We ran r²SCAN on Ca5Sr2Ba4 [C2/m] and found that its states at Fermi level is 0.36 per eV per atom and its unenhanced Sommerfeld coefficient is 9.2 mJ/(mol K²).
We ran r²SCAN on the 197Au Mössbauer spectrum of NiAgAu [P4/nmm] and found that its quadrupole splitting (Au) is 0.09 mm/s, its field gradient Vzz (Au) is 0.86 ×10²¹ V/m² and its field gradient's asymmetry (Au) is 0.00.
We ran r²SCAN with HSE06 band edges on Ta replacing Zr in orthorhombic trizirconium tetranitride (Wyckoff position 4c at (0.07, 0.25, 0.12), chemical potentials set by the host's decomposition phases) (remark: further charges may be stable) and found that its formation energy with Fermi level at valence band top (charge 0) is 0.36 eV.
We ran r²SCAN+rVV10 on the 197Au Mössbauer spectrum of CsAuNpTe3 [Cmcm] and found that its quadrupole splitting (Au) is -0.57 mm/s, its field gradient Vzz (Au) is -5.36 ×10²¹ V/m² and its field gradient's asymmetry (Au) is 0.18.